First-principles data

1. AgAlO2 (silver aluminum oxide) (I-42d), (110) slab, 8.7 Å film: TASK electron affinity 3.5 eV
2. ordered ZnSe0.6Te0.4 (R3m), neutral Se_Te center (site 1 of 2), 40-atom cell, from the pure elements: vdW-DF3-opt2 (remark: doubtful: it includes the strain energy of another functional's geometry) formation energy -0.6 eV
3. ZnTe (zinc telluride), Sn_Te center, 1 in 16: mBJ (remark: doubtful) theoretical widest gap near the Fermi level 1.575 eV; vs lab value: undoped ZnTe (cubic, F-43m): band gap 2.2 eV (298 K)
4. ZrAuGe2 (P4/mmm): HSE06 density of states within about 0.4 eV of the Fermi level 0.340 states/eV per atom